Calculated properties

PBEsol0 predicts that bismuth(III) selenide (Bi2Se3) (P21/m) has a computed band gap of 1.99 eV. As measured, Bi2Se3 (tetradymite, R-3m) has a band gap of 0.27 eV (298 K).

HSE06 gives FeMnRb2C6N6 (Fm-3m) (uniaxially strained by +1% along [111], zero transverse strain) (remark: doubtful) a computed band gap of 2.45 eV.

HSE06 gives In4Cu2Co (R-3m) a computed band gap of 0.00 eV.

HSE06+D3 gives C19H14F6N2 (P-1) a computed band gap of 2.69 eV.

r2SCAN-L gives Al2LuLaO6 (P-3m1) (external pressure of 10 GPa) a computed band gap of 3.87 eV.

r2SCAN+D3(BJ) gives Ag2S3 (R-3m) (external pressure of 7.5 GPa) a computed band gap of 0.00 eV.

r2SCAN gives silver aluminum oxide (AgAlO2) (P63/mmc) a computed band gap of 1.91 eV. Measurements on AgAlO2 (orthorhombic β, Pna21) find a band gap of 2.95 eV.

optB88-vdW predicts that C6H9BrN2Se2 (C2/c) (constrained to the C6H9BrN2S2 lattice) has a computed band gap of 2.25 eV.

PBEsol gives BaCaNH (P63mc) (+1.2% uniaxial strain along [0001]) a computed band gap of 1.79 eV.

optPBE-vdW predicts that KrF2 (P42/mnm) (at 4 GPa) has a computed band gap of 2.61 eV.

PBEsol+DMFT gives MnHgSeTe (P3m1) (constrained to the HgZnSeTe lattice) a computed band gap of 0.37 eV.

GFN1-xTB (tight binding) predicts that Cu4I3Cl (P-43m) (-0.5% (001) biaxial strain) has a computed band gap of 2.31 eV.

r2SCAN predicts that Mg6Pd2AlGa (Pmm2) (+1% uniaxial strain along [010], other dimensions held) has a computed band gap of 0.00 eV.

HISS predicts that RuMnGe (P63/mmc) has a computed band gap of 0.00 eV.

HISS gives NiCoZr (Cmcm) a computed band gap of 0.00 eV.

HSE06 predicts that Lu3O8 (P-62m) has a computed band gap of 0.00 eV.